Calculated properties

CsTaOBrCl3 in P1 was studied in DD-r2SCANH, where its computed band gap equals 5.2 eV.